With r2SCAN+rVV10, we obtain for YLuTa2N4O2 [Fmm2] a median energy of optical transitions of 5.044 eV.